Calculated properties

[r2SCAN+rVV10] monoclinic C16H12CuN4O4 (C2/c): second-order elastic constant C44 = 14.0 GPa, second-order elastic constant C55 = 8.9 GPa, second-order elastic constant C66 = 8.1 GPa, second-order elastic constant C15 = 0.4 GPa, second-order elastic constant C25 = 2.2 GPa, second-order elastic constant C35 = 1.1 GPa
[r2SCAN] Ba2OsN4 (P21/m): hole effective mass along b = 6.5 m0, hole effective mass at 14° from the a* axis = 19 m0, valence-band hole effective mass at an angle of 14° to c = 22 m0